First-principles data

formula  space group  functional  remark  result  expt.
WRbF6  R-3, #148  DFT-r2SCAN  the magnetic order is undecided  largest atomic moment 0.43 μB; magnetisation 0.09 T; lead of parallel spins over the best other order 0.0 meV per magnetic atom  -
ReB2-type MnB2  P6_3/mmc, #194  DFT-r2SCAN  -  largest atomic moment 0.63 μB; magnetisation 0.00 T; size of the spin polarisation at Fermi level 0.00 %; lead of parallel spins over the best other order -12 meV per magnetic atom  MnB2 (AlB2 type, P6/mmm): saturation moment per atom = 0.0633 μB; MnB2 (P6/mmm): ordered moment = 2.6 μB (for Mn, 77 K)
Al2Fe6TiZr2Hf  P3m1, #156  DFT-r2SCAN  -  largest atomic moment 2.31 μB; magnetisation 0.00 T; size of the spin polarisation at Fermi level 0.00 %  -
Rh5Pd3Sn2  R-3m  DFT-r2SCAN  the magnetic order is undecided  largest atomic moment 0.32 μB; magnetisation 0.05 T; size of the spin polarisation at Fermi level 15 %  -
Al16LiTe8S16  Cm, #8  DFT-r2SCAN  the magnetic order is undecided  largest atomic moment 0.11 μB; magnetisation 0.01 T  -
Pt2Ni2H  R-3m, #166  DFT-r2SCAN  -  largest atomic moment 0.72 μB; magnetisation 0.00 T; size of the spin polarisation at Fermi level 0.00 %; lead of parallel spins over the best other order -14 meV per magnetic atom  -
Co8IO31S7F  Pm, #6  r2SCAN+U  -  largest atomic moment 2.61 μB; magnetisation 0.00 T; lead of parallel spins over the best other order -5.5 meV per magnetic atom  -
ReW5MnLa3O24  P1, #1  HSEsol  the magnetic order is undecided  largest atomic moment 4.29 μB; magnetisation 0.12 T; lead of parallel spins over the best other order 0.0 meV per magnetic atom  -
Pd3Ni2  C2/c, #15  DFT-r2SCAN  -  largest atomic moment 1.07 μB; magnetisation 0.47 T; size of the spin polarisation at Fermi level 74 %; lead of parallel spins over the best other order 34 meV per magnetic atom  -
Al7TiV7BO28  P1  DFT-HSE06  the magnetic order is undecided  largest atomic moment 1.46 μB; magnetisation 0.12 T; lead of parallel spins over the best other order -4 meV per magnetic atom  -
Si24O50  I-4m2, #119  DFT-r2SCAN  the magnetic order is undecided  largest atomic moment 0.57 μB; magnetisation 0.02 T; lead of parallel spins over the best other order 0.0 meV per magnetic atom  -
Ni7MgGe4O16  R-3m, #166  DFT-HSE06  the magnetic order is undecided  largest atomic moment 1.72 μB; magnetisation 0.08 T; lead of parallel spins over the best other order -3 meV per magnetic atom  -
Ir3BaO6  Cmcm, #63  DFT-r2SCAN  the magnetic order is undecided  largest atomic moment 0.16 μB; magnetisation 0.08 T; size of the spin polarisation at Fermi level 66 %; lead of parallel spins over the best other order 0.0 meV per magnetic atom  -
Ac2OsN3  Immm  r2SCAN+rVV10  -  largest atomic moment 0.47 μB; magnetisation 0.00 T; size of the spin polarisation at Fermi level 0.00 %; lead of parallel spins over the best other order -15 meV per magnetic atom  -
Ti3Se2S2  C2/m  DFT-r2SCAN  the magnetic order is undecided  largest atomic moment 0.67 μB; magnetisation 0.06 T; size of the spin polarisation at Fermi level 35 %  -
Y5Sb4  Cmce, #64  DFT-r2SCAN  -  largest atomic moment 0.26 μB; magnetisation 0.11 T; size of the spin polarisation at Fermi level 8 %; lead of parallel spins over the best other order 16 meV per magnetic atom  -
Pt2NiMg  I4/mmm, #139  DFT-r2SCAN  -  largest atomic moment 1.06 μB; magnetisation 0.28 T; size of the spin polarisation at Fermi level 57 %; lead of parallel spins over the best other order 7 meV per magnetic atom  -
Ir8K24O33  Fmm2, #42  DFT-r2SCAN  the magnetic order is undecided  largest atomic moment 0.66 μB; magnetisation 0.04 T; lead of parallel spins over the best other order -1 meV per magnetic atom  -
MnBr3  Fddd  r2SCAN+rVV10  -  largest atomic moment 3.76 μB; magnetisation 0.00 T; lead of parallel spins over the best other order -18 meV per magnetic atom  -
Pt9Co4Fe2Sc  P4/mmm, #123  DFT-r2SCAN  the magnetic order is undecided  largest atomic moment 3.31 μB; magnetisation 0.90 T; size of the spin polarisation at Fermi level 46 %; lead of parallel spins over the best other order 0.0 meV per magnetic atom  -
Ti2AlO5  Cmcm, #63  DFT-r2SCAN  -  largest atomic moment 0.34 μB; magnetisation 0.13 T; size of the spin polarisation at Fermi level 100 %; lead of parallel spins over the best other order 5 meV per magnetic atom  -
Lu4Co7Ga  R-3m  DFT-r2SCAN  -  largest atomic moment 1.64 μB; magnetisation 0.55 T; size of the spin polarisation at Fermi level 20 %; lead of parallel spins over the best other order 15 meV per magnetic atom  -
Al7Ni2Mn7  Pmmm, #47  DFT-r2SCAN  the magnetic order is undecided  largest atomic moment 3.64 μB; magnetisation 0.65 T; size of the spin polarisation at Fermi level 37 %; lead of parallel spins over the best other order -44 meV per magnetic atom  -
MgNiGe3O8  R-3m  DFT-r2SCAN  -  largest atomic moment 1.67 μB; magnetisation 0.00 T; lead of parallel spins over the best other order -9 meV per magnetic atom  -
EuLiN  P4_2/mmc, #131  DFT-r2SCAN  -  largest atomic moment 6.57 μB; magnetisation 1.65 T; size of the spin polarisation at Fermi level 94 %; lead of parallel spins over the best other order 37 meV per magnetic atom  -
rhombohedral perovskite CuLaO3  -  r2SCAN+U  -  largest atomic moment 0.79 μB; magnetisation 0.00 T; lead of parallel spins over the best other order -184 meV per magnetic atom  -
LiMnPd14S16  Cm  DFT-r2SCAN  the magnetic order is undecided  largest atomic moment 3.75 μB; magnetisation 0.09 T; lead of parallel spins over the best other order 3 meV per magnetic atom  -
GeIrO4  Cmmm, #65  DFT-r2SCAN  the magnetic order is undecided  largest atomic moment 0.36 μB; magnetisation 0.00 T; size of the spin polarisation at Fermi level 0.00 %; lead of parallel spins over the best other order -4 meV per magnetic atom  -
Co5Li2O10  C2/m, #12  DFT-r2SCAN  -  largest atomic moment 0.75 μB; magnetisation 0.00 T; lead of parallel spins over the best other order -6 meV per magnetic atom  -
SnPdTi2  I4/mmm, #139  DFT-r2SCAN  -  largest atomic moment 0.87 μB; magnetisation 0.37 T; size of the spin polarisation at Fermi level 53 %; lead of parallel spins over the best other order 10 meV per magnetic atom  -
Sc6CoSb2  P-62m  DFT-r2SCAN  -  largest atomic moment 1.08 μB; magnetisation 0.20 T; size of the spin polarisation at Fermi level 39 %; lead of parallel spins over the best other order 64 meV per magnetic atom  -
CaMg2Mn2C5N10  P-1, #2  r2SCAN+rVV10  -  largest atomic moment 4.18 μB; magnetisation 0.00 T; lead of parallel spins over the best other order -34 meV per magnetic atom  -